Relaxed structures from a DFT study of Ni substituting for Al at the coincidence interface of RhAl(110) with O-terminated α-quartz SiO2(0001)

They can include metastable forms and reference structures, such as a clean host or a free molecule. Learned potentials proposed many of the starting structures, and made any amorphous part.

A periodic cell (Al60NiO72Rh61Si30, net moment 1.7 μB), relaxed in r2SCAN with the first 38 atoms held:
224
Lattice="0 8.4245 0 -14.8926 0 0 0.5693 0.2004 23.4122" pbc="T T T"
Al -10.177 3.389 0.026
Al -4.3 7.672 0.021
Rh -2.67 1.131 0.125
Al -13.15 7.569 0.123
Rh -14.691 1.071 0.217
Rh -8.863 1.084 0.192
Rh -11.723 1.167 0.22
Rh -5.828 1.233 0.186
Rh -11.788 5.259 0.218
Rh -14.634 5.407 0.199
Rh -8.808 5.444 0.193
Rh -5.75 5.397 0.224
Rh -2.781 5.425 0.198
Si -7.641 7.001 20.704
Si -2.621 7.114 20.727
Si -10.2 2.523 20.787
Si -0.187 2.791 20.788
Si -5.125 2.963 20.756
Si -12.622 6.789 20.821
O -1.437 8.027 21.31
O -3.936 3.695 21.536
O -11.61 2.44 21.59
O -14.025 6.661 21.62
O -8.972 6.839 21.62
O -6.437 7.47 21.654
O -1.427 2.673 21.831
O -6.325 2.757 21.832
O -9.073 2.814 21.922
O -14.063 3.468 21.922
O -3.625 6.866 21.979
O -11.574 7.216 22.04
Al -0.347 7.653 22.608
Al -12.498 3.417 22.828
Al -9.851 7.687 22.899
Al -3.614 3.521 23.243
Al -6.742 3.625 23.315
Al -0.682 3.595 23.274
Al -6.664 7.776 23.361
Al -1.287 1.24 2.147
Al -7.277 1.261 2.139
Al -4.256 1.269 2.086
Rh -2.769 3.34 2.112
Rh -14.69 3.366 2.13
Al -7.253 5.484 2.132
Al -1.296 5.472 2.12
Al -13.202 1.261 2.174
Al -10.225 1.251 2.179
Rh -11.706 3.347 2.187
Rh -8.718 3.375 2.158
Rh -5.757 3.371 2.154
Al -13.197 5.451 2.198
Al -10.23 5.479 2.172
Al -4.263 5.468 2.156
Rh -14.703 7.542 2.191
Rh -11.68 7.567 2.186
Rh -8.729 7.581 2.187
Rh -5.757 7.597 2.161
Rh -2.79 7.596 2.166
Al -13.199 3.362 4.222
Al -10.222 3.372 4.229
Al -7.232 3.376 4.232
Al -4.269 3.365 4.198
Al -1.281 3.364 4.186
Rh -2.777 5.463 4.245
Al -13.196 7.575 4.215
Al -7.254 7.588 4.226
Al -4.259 7.589 4.215
Al -1.3 7.573 4.227
Rh -14.688 1.255 4.258
Rh -11.704 1.265 4.291
Rh -8.728 1.288 4.28
Rh -5.756 1.273 4.252
Rh -2.782 1.276 4.252
Rh -14.695 5.47 4.276
Rh -11.704 5.479 4.288
Rh -8.723 5.474 4.277
Rh -5.757 5.487 4.263
Al -10.199 7.582 4.259
Rh -14.687 3.369 6.314
Rh -11.704 3.381 6.343
Rh -8.728 3.387 6.343
Rh -5.759 3.384 6.333
Rh -2.781 3.368 6.301
Rh -14.68 7.581 6.324
Rh -11.714 7.591 6.344
Rh -8.726 7.599 6.343
Rh -5.753 7.588 6.315
Rh -2.779 7.58 6.315
Al -7.233 1.247 6.419
Al -13.191 1.263 6.379
Al -10.204 1.274 6.408
Al -4.287 1.266 6.372
Al -1.288 1.257 6.354
Al -13.196 5.48 6.388
Al -10.209 5.484 6.398
Al -7.241 5.513 6.423
Al -4.269 5.478 6.372
Al -1.296 5.476 6.372
Rh -2.77 1.233 8.386
Rh -14.671 1.25 8.426
Rh -11.703 1.285 8.44
Al -1.288 3.348 8.379
Al -13.206 3.377 8.431
Al -7.258 3.383 8.439
Al -4.279 3.367 8.43
Rh -14.686 5.484 8.426
Rh -2.786 5.478 8.397
Al -10.214 7.597 8.435
Al -4.362 7.583 8.434
Al -1.239 7.59 8.429
Rh -8.72 1.274 8.469
Rh -5.75 1.277 8.476
Al -10.21 3.387 8.484
Rh -11.711 5.474 8.458
Rh -8.732 5.506 8.459
Rh -5.747 5.482 8.481
Al -13.207 7.582 8.474
Ni -7.208 7.6 8.497
Rh 0.124 3.404 10.344
Rh -2.752 7.483 10.344
Rh -11.765 3.286 10.404
Rh -8.711 3.343 10.405
Rh -5.755 3.303 10.425
Rh -2.801 3.429 10.362
Rh -11.736 7.553 10.388
Rh -8.772 7.575 10.395
Rh 0.182 7.448 10.495
Al -7.261 5.603 10.637
Rh -5.71 7.608 10.553
Al -13.291 1.237 10.713
Al -4.1 1.228 10.685
Al -10.253 1.317 10.693
Rh -1.357 1.256 10.669
Al -1.326 5.402 10.816
Al -13.199 5.454 10.761
Al -10.167 5.487 10.769
Al -7.198 1.246 10.904
Al -4.263 5.517 10.866
O -9.855 0.297 12.12
O -12.634 4.494 12.179
O -7.073 4.646 12.152
O -13.391 1.488 12.439
O -4.087 1.42 12.535
O -10.36 5.66 12.511
O -7.598 1.46 12.627
Al -4.003 3.253 12.642
Al -1.772 7.465 12.554
O -4.587 5.091 12.677
O -1.436 5.647 12.691
O -5.461 7.608 12.782
O -0.205 8 13.019
Si -8.771 0.588 13.316
Si -11.478 4.815 13.299
Si -6.065 4.811 13.391
Si -4.504 0.182 13.518
Si -13.958 0.562 13.609
O -2.555 3.37 13.553
O -10.758 3.498 13.913
Si -1.634 4.6 13.939
O -8.154 7.643 13.918
O -5.456 3.331 13.975
O -2.996 7.821 13.98
O -12.747 8.107 14.238
O -0.235 4.015 14.489
O -12.21 5.548 14.541
O -9.553 1.286 14.552
O -6.791 5.511 14.641
O 0.252 1.407 14.807
O -4.937 0.937 14.891
Si -10.297 2.58 15.15
O -2.323 5.51 15.097
Si -7.72 6.761 15.178
Si -12.645 6.894 15.295
Si -5.359 2.419 15.375
Si -0.179 2.767 15.529
Si -2.784 6.993 15.465
O -11.615 2.208 16.013
O -6.805 2.413 16.025
O -9.067 6.334 15.976
O -14.089 6.726 16.012
O -4.216 6.966 16.141
O -1.633 2.567 16.199
O -9.262 3.295 16.183
O -6.785 7.534 16.25
O -4.235 3.067 16.329
O -11.55 7.205 16.433
O -1.64 7.686 16.354
O -14.014 3.137 16.678
Si -7.92 3.016 17.033
Si -10.092 6.969 17.065
Si -0.264 7.219 17.109
Si -5.45 7.341 17.129
Si -12.53 2.811 17.194
Si -2.853 2.923 17.182
O -7.403 4.409 17.644
O -9.599 8.412 17.586
O -11.94 4.19 17.78
O -5.155 0.315 17.874
O 0.274 8.49 17.947
O -2.548 4.3 17.973
O -0.543 5.988 18.109
O -5.561 6.139 18.19
O -2.99 1.732 18.255
O -8.108 1.982 18.253
O -12.602 1.727 18.386
O -10.19 6.008 18.369
Si -8.857 0.682 18.836
Si -6.464 4.967 18.835
Si -4.049 0.752 18.979
Si -11.108 4.843 18.994
Si -1.429 4.937 18.955
Si -13.619 0.681 19.058
O -5.544 3.786 19.419
O -0.462 3.773 19.542
O -3.301 7.839 19.456
O -7.824 8.071 19.497
O -10.196 3.737 19.715
O -12.716 7.944 19.714
O -9.9 1.147 19.991
O -7.357 5.556 20.033
O -12.138 5.432 20.111
O 0.428 1.423 20.219
O -4.716 1.479 20.238
O -2.108 5.675 20.202

A periodic cell (Al60NiO72Rh61Si30, net moment 1.9 μB), relaxed in r2SCAN with the first 38 atoms held:
224
Lattice="0 8.4245 0 -14.8926 0 0 0.5693 0.2004 23.4122" pbc="T T T"
Al -10.177 3.389 0.026
Al -4.3 7.672 0.021
Rh -2.67 1.131 0.125
Al -13.15 7.569 0.123
Rh -14.691 1.071 0.217
Rh -8.863 1.084 0.192
Rh -11.723 1.167 0.22
Rh -5.828 1.233 0.186
Rh -11.788 5.259 0.218
Rh -14.634 5.407 0.199
Rh -8.808 5.444 0.193
Rh -5.75 5.397 0.224
Rh -2.781 5.425 0.198
Si -7.641 7.001 20.704
Si -2.621 7.114 20.727
Si -10.2 2.523 20.787
Si -0.187 2.791 20.788
Si -5.125 2.963 20.756
Si -12.622 6.789 20.821
O -1.437 8.027 21.31
O -3.936 3.695 21.536
O -11.61 2.44 21.59
O -14.025 6.661 21.62
O -8.972 6.839 21.62
O -6.437 7.47 21.654
O -1.427 2.673 21.831
O -6.325 2.757 21.832
O -9.073 2.814 21.922
O -14.063 3.468 21.922
O -3.625 6.866 21.979
O -11.574 7.216 22.04
Al -0.347 7.653 22.608
Al -12.498 3.417 22.828
Al -9.851 7.687 22.899
Al -3.614 3.521 23.243
Al -6.742 3.625 23.315
Al -0.682 3.595 23.274
Al -6.664 7.776 23.361
Al -1.285 1.24 2.147
Al -7.278 1.26 2.139
Al -4.255 1.269 2.085
Rh -2.769 3.34 2.112
Rh -14.69 3.365 2.127
Al -7.254 5.485 2.132
Al -1.295 5.471 2.12
Al -13.203 1.261 2.173
Al -10.227 1.25 2.178
Rh -11.707 3.347 2.184
Rh -8.718 3.375 2.161
Rh -5.757 3.372 2.157
Al -13.199 5.45 2.197
Al -10.232 5.478 2.172
Al -4.261 5.469 2.156
Rh -14.703 7.541 2.19
Rh -11.683 7.566 2.185
Rh -8.732 7.581 2.189
Rh -5.756 7.597 2.163
Rh -2.787 7.596 2.166
Al -13.2 3.362 4.224
Al -10.228 3.371 4.229
Al -7.232 3.376 4.229
Al -4.266 3.365 4.198
Al -1.278 3.364 4.185
Rh -2.776 5.463 4.247
Al -13.198 7.573 4.216
Al -7.256 7.588 4.223
Al -4.255 7.588 4.212
Al -1.295 7.571 4.229
Rh -14.687 1.259 4.253
Rh -11.707 1.266 4.286
Rh -8.732 1.286 4.283
Rh -5.755 1.27 4.256
Rh -2.78 1.276 4.251
Rh -14.694 5.465 4.272
Rh -11.708 5.474 4.285
Rh -8.727 5.477 4.281
Rh -5.756 5.49 4.268
Al -10.208 7.58 4.26
Rh -14.685 3.371 6.309
Rh -11.708 3.38 6.341
Rh -8.733 3.387 6.346
Rh -5.756 3.382 6.34
Rh -2.778 3.368 6.302
Rh -14.69 7.579 6.306
Rh -11.705 7.589 6.331
Rh -5.763 7.591 6.333
Rh -2.786 7.579 6.314
Al -13.191 1.238 6.398
Al -10.22 1.272 6.407
Al -7.238 1.271 6.39
Al -4.276 1.266 6.364
Al -1.281 1.256 6.354
Al -13.199 5.504 6.418
Al -10.222 5.482 6.398
Al -7.242 5.489 6.395
Al -4.262 5.477 6.37
Al -1.286 5.476 6.378
Rh -8.717 7.597 6.353
Rh -2.773 1.229 8.384
Rh -14.67 1.26 8.418
Al -1.275 3.341 8.382
Al -13.209 3.376 8.431
Al -7.259 3.378 8.439
Al -4.266 3.368 8.429
Rh -8.721 5.507 8.447
Rh -2.788 5.474 8.399
Rh 0.202 5.476 8.445
Al -10.262 7.592 8.435
Al -4.318 7.577 8.434
Al -1.196 7.594 8.428
Rh -11.705 1.28 8.454
Rh -8.721 1.268 8.457
Rh -5.751 1.262 8.456
Al -10.224 3.381 8.485
Rh -11.703 5.466 8.47
Rh -5.754 5.494 8.472
Ni -13.209 7.575 8.466
Al -7.22 7.606 8.518
Rh -2.738 7.477 10.341
Rh -11.772 3.277 10.413
Rh -8.714 3.341 10.397
Rh -5.741 3.301 10.41
Rh -2.794 3.423 10.365
Rh 0.131 3.393 10.358
Rh -11.727 7.543 10.397
Rh -8.784 7.536 10.398
Rh 0.181 7.445 10.503
Rh -5.696 7.598 10.548
Al -13.292 1.191 10.693
Al -4.09 1.219 10.687
Al -10.252 1.311 10.685
Rh -1.35 1.251 10.664
Al -7.26 5.569 10.657
Al -1.312 5.395 10.823
Al -13.196 5.466 10.753
Al -10.186 5.46 10.766
Al -7.187 1.257 10.901
Al -4.251 5.51 10.867
O -9.84 0.308 12.114
O -12.629 4.491 12.166
O -7.084 4.651 12.184
O -13.399 1.495 12.417
O -4.088 1.414 12.537
O -10.359 5.658 12.509
O -7.576 1.448 12.626
Al -4.002 3.247 12.646
Al -1.773 7.46 12.557
O -4.584 5.085 12.677
O -1.436 5.643 12.697
O -5.469 7.601 12.797
O -0.202 7.999 13.004
Si -8.758 0.589 13.314
Si -11.481 4.817 13.295
Si -6.058 4.816 13.404
Si -4.508 0.178 13.523
Si -13.958 0.569 13.592
O -2.553 3.365 13.556
O -10.766 3.501 13.917
Si -1.636 4.598 13.945
O -8.156 7.639 13.921
O -5.449 3.332 13.983
O -2.996 7.818 13.981
O -12.746 8.117 14.227
O -9.539 1.296 14.546
O -0.236 4.019 14.496
O -12.222 5.555 14.528
O -6.774 5.517 14.66
O 0.247 1.41 14.791
O -4.932 0.938 14.896
Si -10.292 2.582 15.149
O -2.33 5.505 15.1
Si -7.715 6.764 15.184
Si -12.646 6.904 15.285
Si -5.355 2.419 15.382
Si -0.178 2.763 15.527
Si -2.786 6.991 15.467
O -11.604 2.201 16.017
O -6.802 2.413 16.029
O -9.063 6.333 15.98
O -14.089 6.737 16.006
O -4.219 6.967 16.143
O -1.63 2.561 16.202
O -9.258 3.301 16.181
O -4.231 3.067 16.336
O -6.787 7.545 16.256
O -11.547 7.208 16.42
O -1.642 7.683 16.355
O -14.008 3.125 16.673
Si -7.918 3.017 17.034
Si -10.093 6.97 17.063
Si -0.263 7.221 17.108
Si -5.451 7.346 17.132
Si -12.525 2.806 17.193
Si -2.847 2.923 17.186
O -7.402 4.41 17.646
O -9.601 8.413 17.586
O -11.94 4.187 17.779
O -5.151 0.32 17.875
O 0.273 8.493 17.946
O -2.541 4.302 17.971
O -0.535 5.988 18.108
O -5.563 6.144 18.193
O -2.984 1.735 18.263
O -8.111 1.983 18.253
O -12.598 1.724 18.388
O -10.197 6.009 18.367
Si -8.858 0.682 18.835
Si -6.463 4.969 18.837
Si -4.046 0.754 18.981
Si -11.11 4.842 18.993
Si -1.423 4.939 18.954
Si -13.619 0.681 19.058
O -5.542 3.787 19.42
O -0.459 3.774 19.543
O -3.3 7.839 19.457
O -7.825 8.071 19.496
O -10.197 3.738 19.715
O -12.717 7.943 19.713
O -9.9 1.146 19.992
O -7.357 5.556 20.035
O -12.139 5.431 20.111
O 0.428 1.423 20.219
O -4.716 1.479 20.24
O -2.105 5.677 20.2

A periodic cell (Al60NiO72Rh61Si30, net moment 1.1 μB), relaxed in r2SCAN with the first 38 atoms held:
224
Lattice="0 8.4245 0 -14.8926 0 0 0.5693 0.2004 23.4122" pbc="T T T"
Al -10.177 3.389 0.026
Al -4.3 7.672 0.021
Rh -2.67 1.131 0.125
Al -13.15 7.569 0.123
Rh -14.691 1.071 0.217
Rh -8.863 1.084 0.192
Rh -11.723 1.167 0.22
Rh -5.828 1.233 0.186
Rh -11.788 5.259 0.218
Rh -14.634 5.407 0.199
Rh -8.808 5.444 0.193
Rh -5.75 5.397 0.224
Rh -2.781 5.425 0.198
Si -7.641 7.001 20.704
Si -2.621 7.114 20.727
Si -10.2 2.523 20.787
Si -0.187 2.791 20.788
Si -5.125 2.963 20.756
Si -12.622 6.789 20.821
O -1.437 8.027 21.31
O -3.936 3.695 21.536
O -11.61 2.44 21.59
O -14.025 6.661 21.62
O -8.972 6.839 21.62
O -6.437 7.47 21.654
O -1.427 2.673 21.831
O -6.325 2.757 21.832
O -9.073 2.814 21.922
O -14.063 3.468 21.922
O -3.625 6.866 21.979
O -11.574 7.216 22.04
Al -0.347 7.653 22.608
Al -12.498 3.417 22.828
Al -9.851 7.687 22.899
Al -3.614 3.521 23.243
Al -6.742 3.625 23.315
Al -0.682 3.595 23.274
Al -6.664 7.776 23.361
Al -1.289 1.239 2.144
Al -7.279 1.26 2.139
Al -4.258 1.268 2.085
Rh -2.772 3.339 2.112
Rh -14.693 3.364 2.128
Al -7.256 5.483 2.133
Al -1.298 5.47 2.118
Al -10.227 1.249 2.177
Al -13.204 1.259 2.172
Rh -11.709 3.345 2.186
Rh -8.72 3.375 2.162
Rh -5.761 3.371 2.158
Al -13.2 5.448 2.196
Al -10.233 5.477 2.171
Al -4.265 5.468 2.155
Rh -14.705 7.54 2.189
Rh -11.683 7.565 2.185
Rh -8.732 7.581 2.188
Rh -5.759 7.597 2.163
Rh -2.793 7.595 2.164
Rh -2.786 1.274 4.249
Al -13.204 3.359 4.22
Al -10.228 3.37 4.23
Al -7.236 3.376 4.233
Al -4.273 3.364 4.199
Al -1.286 3.362 4.183
Rh -2.782 5.462 4.244
Al -13.2 7.571 4.211
Al -7.258 7.587 4.226
Al -4.263 7.588 4.211
Al -1.303 7.57 4.222
Rh -14.693 1.252 4.252
Rh -11.708 1.26 4.287
Rh -8.734 1.284 4.285
Rh -5.76 1.269 4.258
Rh -14.699 5.467 4.272
Rh -11.709 5.475 4.287
Rh -8.73 5.477 4.284
Rh -5.762 5.49 4.27
Al -10.205 7.578 4.255
Rh -14.695 3.363 6.305
Rh -11.711 3.375 6.34
Rh -5.762 3.382 6.345
Rh -2.788 3.366 6.299
Rh -14.687 7.579 6.314
Rh -11.715 7.584 6.338
Rh -5.77 7.591 6.337
Rh -2.79 7.579 6.309
Al -13.195 1.258 6.372
Al -10.217 1.27 6.405
Al -7.243 1.271 6.396
Al -4.285 1.266 6.366
Al -1.292 1.255 6.35
Rh -8.737 3.387 6.352
Al -13.206 5.473 6.387
Al -10.225 5.479 6.403
Al -7.247 5.489 6.401
Al -4.272 5.477 6.37
Al -1.302 5.472 6.367
Rh -8.728 7.597 6.358
Rh -2.782 1.233 8.383
Rh -14.672 1.251 8.409
Rh -11.712 1.281 8.432
Al -1.294 3.339 8.382
Al -13.208 3.383 8.431
Al -7.265 3.38 8.45
Al -4.269 3.369 8.438
Rh -2.797 5.477 8.391
Rh 0.188 5.468 8.417
Al -4.325 7.578 8.439
Al -1.247 7.591 8.418
Rh -8.728 1.268 8.466
Rh -5.758 1.263 8.461
Al -10.232 3.373 8.494
Rh -11.707 5.469 8.46
Rh -8.731 5.51 8.457
Rh -5.762 5.495 8.477
Al -13.214 7.556 8.459
Al -10.247 7.597 8.453
Al -7.228 7.607 8.528
Rh 0.126 3.384 10.342
Rh -2.748 7.473 10.349
Rh -11.799 3.27 10.43
Rh -8.727 3.35 10.405
Rh -5.74 3.306 10.415
Rh -2.794 3.447 10.377
Rh -8.79 7.54 10.416
Rh 0.184 7.481 10.442
Rh -11.766 7.598 10.384
Rh -1.327 1.251 10.647
Rh -5.703 7.607 10.553
Al -13.327 1.235 10.739
Al -4.076 1.227 10.691
Al -10.276 1.311 10.694
Ni -13.282 5.415 10.698
Al -10.248 5.464 10.736
Al -7.271 5.568 10.66
Al -1.261 5.417 10.815
Al -7.19 1.271 10.913
Al -4.257 5.52 10.872
O -9.816 0.333 12.121
O -12.587 4.335 12.138
O -7.1 4.666 12.196
O -4.093 1.421 12.539
O -13.406 1.453 12.463
O -10.455 5.755 12.456
O -7.559 1.467 12.64
Al -1.744 7.489 12.562
Al -4.025 3.251 12.654
O -4.595 5.09 12.676
O -1.421 5.658 12.675
O -5.475 7.607 12.794
O -0.221 7.986 13.156
Si -8.749 0.618 13.33
Si -11.501 4.822 13.255
Si -6.066 4.827 13.409
Si -4.511 0.18 13.522
O -2.54 3.377 13.503
Si -13.955 0.558 13.664
O -10.664 3.592 13.916
Si -1.628 4.609 13.919
O -8.158 7.665 13.942
O -5.453 3.343 13.99
O -3.007 7.823 13.977
O -12.724 8.124 14.283
O -9.54 1.334 14.549
O -0.238 4.029 14.489
O -12.286 5.535 14.48
O -6.77 5.534 14.666
O -4.941 0.942 14.893
O 0.295 1.439 14.858
Si -10.284 2.631 15.144
O -2.343 5.505 15.072
Si -7.71 6.778 15.195
Si -12.655 6.869 15.289
Si -5.364 2.42 15.386
Si -0.175 2.797 15.546
Si -2.789 6.99 15.456
O -11.634 2.27 15.967
O -6.813 2.416 16.029
O -9.048 6.329 15.992
O -14.092 6.714 16.022
O -4.219 6.965 16.141
O -1.639 2.585 16.195
O -9.269 3.307 16.22
O -4.24 3.066 16.34
O -6.783 7.557 16.267
O -11.545 7.131 16.426
O -1.645 7.674 16.351
O -14.026 3.188 16.705
Si -7.919 3.016 17.048
Si -10.088 6.954 17.072
Si -0.269 7.216 17.11
Si -5.444 7.349 17.136
Si -12.534 2.832 17.181
Si -2.853 2.931 17.186
O -9.62 8.411 17.585
O -7.394 4.407 17.655
O -11.93 4.193 17.791
O -5.142 0.324 17.875
O 0.265 8.49 17.948
O -2.553 4.309 17.976
O -0.546 5.993 18.12
O -5.558 6.149 18.199
O -12.597 1.714 18.347
O -2.979 1.741 18.263
O -8.105 1.973 18.261
O -10.174 6.008 18.388
Si -8.867 0.676 18.833
Si -6.456 4.972 18.842
Si -13.614 0.683 19.045
Si -4.039 0.758 18.982
Si -11.1 4.845 19.002
Si -1.432 4.939 18.959
O -5.535 3.788 19.42
O -0.467 3.774 19.546
O -3.295 7.841 19.456
O -7.833 8.063 19.491
O -10.188 3.738 19.72
O -12.717 7.944 19.712
O -9.904 1.145 19.993
O -7.349 5.554 20.043
O -12.133 5.431 20.118
O 0.442 1.433 20.21
O -4.712 1.479 20.241
O -2.111 5.673 20.209

A periodic cell (Al60NiO72Rh61Si30, net moment 2.3 μB), relaxed in r2SCAN with the first 38 atoms held:
224
Lattice="0 8.4245 0 -14.8926 0 0 0.5693 0.2004 23.4122" pbc="T T T"
Al -10.177 3.389 0.026
Al -4.3 7.672 0.021
Rh -2.67 1.131 0.125
Al -13.15 7.569 0.123
Rh -14.691 1.071 0.217
Rh -8.863 1.084 0.192
Rh -11.723 1.167 0.22
Rh -5.828 1.233 0.186
Rh -11.788 5.259 0.218
Rh -14.634 5.407 0.199
Rh -8.808 5.444 0.193
Rh -5.75 5.397 0.224
Rh -2.781 5.425 0.198
Si -7.641 7.001 20.704
Si -2.621 7.114 20.727
Si -10.2 2.523 20.787
Si -0.187 2.791 20.788
Si -5.125 2.963 20.756
Si -12.622 6.789 20.821
O -1.437 8.027 21.31
O -3.936 3.695 21.536
O -11.61 2.44 21.59
O -14.025 6.661 21.62
O -8.972 6.839 21.62
O -6.437 7.47 21.654
O -1.427 2.673 21.831
O -6.325 2.757 21.832
O -9.073 2.814 21.922
O -14.063 3.468 21.922
O -3.625 6.866 21.979
O -11.574 7.216 22.04
Al -0.347 7.653 22.608
Al -12.498 3.417 22.828
Al -9.851 7.687 22.899
Al -3.614 3.521 23.243
Al -6.742 3.625 23.315
Al -0.682 3.595 23.274
Al -6.664 7.776 23.361
Al -7.269 1.27 2.14
Al -4.248 1.278 2.086
Al -1.283 1.25 2.148
Rh -14.685 3.374 2.135
Rh -2.761 3.35 2.12
Al -7.246 5.493 2.133
Al -1.292 5.481 2.121
Al -13.199 1.271 2.173
Al -10.22 1.26 2.177
Rh -11.7 3.356 2.189
Rh -8.709 3.384 2.163
Rh -5.748 3.38 2.162
Al -13.195 5.46 2.197
Al -10.225 5.488 2.17
Al -4.255 5.477 2.159
Rh -14.697 7.55 2.196
Rh -11.675 7.575 2.185
Rh -8.721 7.59 2.189
Rh -5.747 7.606 2.166
Rh -2.782 7.604 2.172
Al -13.193 3.377 4.227
Al -10.212 3.387 4.227
Al -7.214 3.391 4.237
Al -4.255 3.378 4.207
Al -1.271 3.378 4.194
Al -13.187 7.589 4.214
Al -7.241 7.602 4.224
Al -4.244 7.602 4.22
Al -1.29 7.586 4.233
Rh -14.679 1.27 4.262
Rh -11.694 1.279 4.289
Rh -8.717 1.301 4.284
Rh -5.741 1.283 4.262
Rh -2.769 1.287 4.263
Rh -14.686 5.485 4.282
Rh -11.694 5.494 4.286
Rh -8.711 5.492 4.281
Rh -5.742 5.505 4.274
Rh -2.765 5.478 4.259
Al -10.19 7.596 4.252
Rh -14.678 3.391 6.327
Rh -11.688 3.403 6.34
Rh -8.713 3.409 6.347
Rh -2.765 3.383 6.318
Rh -14.667 7.602 6.326
Rh -11.693 7.61 6.34
Rh -5.746 7.61 6.338
Rh -2.766 7.598 6.339
Al -13.175 1.286 6.375
Al -10.194 1.295 6.4
Al -7.218 1.293 6.394
Al -4.262 1.287 6.378
Al -1.271 1.281 6.368
Rh -5.73 3.402 6.356
Al -13.182 5.5 6.386
Al -10.196 5.504 6.392
Al -7.219 5.507 6.402
Al -4.249 5.493 6.386
Al -1.279 5.491 6.386
Rh -8.704 7.617 6.353
Rh -14.64 1.284 8.421
Rh -11.679 1.312 8.436
Rh -2.765 1.279 8.419
Al -13.182 3.405 8.426
Al -7.238 3.402 8.444
Al -1.284 3.367 8.438
Rh -14.662 5.513 8.433
Rh -2.763 5.48 8.42
Al -10.215 7.621 8.439
Al -4.312 7.6 8.441
Al -1.212 7.627 8.436
Rh -8.703 1.298 8.457
Rh -5.731 1.287 8.459
Al -10.19 3.409 8.482
Al -4.213 3.398 8.495
Rh -11.685 5.501 8.452
Rh -8.703 5.533 8.451
Rh -5.735 5.515 8.487
Al -13.177 7.61 8.464
Al -7.203 7.632 8.52
Rh -2.734 7.497 10.339
Rh -11.738 3.325 10.398
Rh -5.733 3.329 10.403
Rh -8.691 3.373 10.406
Rh 0.188 3.431 10.353
Rh -11.711 7.587 10.39
Rh -8.765 7.574 10.403
Rh -2.682 3.516 10.523
Rh 0.238 7.522 10.474
Rh -5.697 7.635 10.552
Al -13.253 1.29 10.749
Al -4.065 1.257 10.684
Rh -1.284 1.266 10.666
Al -10.23 1.358 10.684
Al -7.245 5.603 10.676
Al -13.164 5.498 10.759
Al -10.163 5.499 10.765
Al -1.225 5.5 10.787
Al -7.172 1.294 10.937
Al -4.265 5.56 10.951
O -9.852 0.345 12.11
O -12.617 4.528 12.177
O -7.136 4.68 12.197
O -3.962 1.306 12.486
O -13.263 1.537 12.479
O -10.361 5.717 12.501
O -7.607 1.494 12.645
Ni -4.22 3.219 12.578
Al -1.751 7.565 12.555
O -4.658 5.189 12.712
O -1.294 5.789 12.657
O -5.543 7.649 12.781
O -2.36 3.43 12.905
O -0.198 8.156 12.98
Si -8.789 0.628 13.327
Si -11.458 4.852 13.297
Si -6.108 4.837 13.429
Si -4.517 0.172 13.496
Si -13.907 0.626 13.62
Si -1.636 4.594 13.725
O -10.711 3.549 13.901
O -8.193 7.683 13.937
O -3.023 7.764 13.954
O -5.584 3.384 14.078
O -12.748 8.104 14.243
O -0.298 4.016 14.421
O -9.59 1.314 14.556
O -12.194 5.557 14.551
O -6.835 5.563 14.664
O 0.308 1.452 14.832
O -4.939 0.958 14.855
O -2.502 5.345 14.897
Si -10.313 2.619 15.153
Si -7.752 6.803 15.196
Si -12.649 6.898 15.303
Si -5.403 2.413 15.393
Si -2.852 6.839 15.38
Si -0.211 2.808 15.499
O -11.669 2.279 15.972
O -9.098 6.36 15.987
O -14.094 6.704 16.002
O -6.828 2.326 16.096
O -1.688 2.566 16.112
O -4.274 6.887 16.083
O -9.279 3.292 16.213
O -4.269 3.051 16.349
O -1.682 7.478 16.282
O -6.817 7.569 16.275
O -11.578 7.222 16.459
O -14.073 3.222 16.662
Si -7.934 3.001 17.06
Si -10.117 6.982 17.083
Si -0.294 7.16 17.087
Si -5.459 7.331 17.108
Si -12.594 2.836 17.17
Si -2.866 2.918 17.156
O -7.397 4.401 17.641
O -9.623 8.422 17.609
O -5.104 0.303 17.832
O -11.984 4.181 17.811
O -2.534 4.297 17.937
O 0.186 8.459 17.93
O -0.513 5.95 18.121
O -2.958 1.734 18.245
O -5.572 6.151 18.194
O -12.682 1.692 18.305
O -8.146 2.004 18.308
O -10.213 6.003 18.374
Si -6.467 4.971 18.833
Si -8.874 0.682 18.858
Si -13.677 0.653 19.023
Si -4.03 0.756 18.959
Si -11.123 4.834 19
Si -1.435 4.923 18.95
O -5.542 3.8 19.428
O -0.474 3.763 19.544
O -3.291 7.846 19.458
O -7.828 8.075 19.502
O -10.2 3.727 19.707
O -12.758 7.926 19.69
O -9.921 1.128 20.018
O -7.365 5.557 20.03
O -12.132 5.424 20.134
O 0.415 1.42 20.204
O -4.716 1.488 20.208
O -2.122 5.673 20.188
